Calculated properties

compound & space group & case & method & result \\
\hline
Cd4SSe2Te & R3m & - & HISS+SOC & calculated band-gap energy 0.85 eV \\
PtRuZnZr & Pmmm & - & HISS & calculated band-gap energy 0.00 eV \\
Sc$_{2}$SeTe$_{2}$ & R$\bar{3}$m & - & HSE03 & calculated band-gap energy 0.71 eV \\
Mg2VO3 & C2/m & - & DFT-PBEsol & a 5.022 Å; lattice parameter b 2.997 Å; c 7.429 Å; theoretical density 4.382 g/cm^3; mean NN distance 2.071 Å; conventional unit cell angle β 90.43 ° \\
Al$_{2}$GaInO$_{6}$ & R$\bar{3}$ & - & DFT-PBEsol & V/N 10.6 Å³/atom \\
Li3BiSe4 & Cmmm & - & DFT (LDA) & electronic DOS in a window of about ±0.2 eV centered on the Fermi energy 0.255 states/eV per atom \\
Ge$_{3}$Ni$_{4}$Sn$_{5}$ & P$\bar{4}$3m & - & DFT (LDA) & V/N 17.6 Å³/atom \\
AlGa$_{3}$La$_{4}$ & Cm & -1% biaxial strain in the (001) plane & DFT (r2SCAN) & V/N 28.2 Å³/atom \\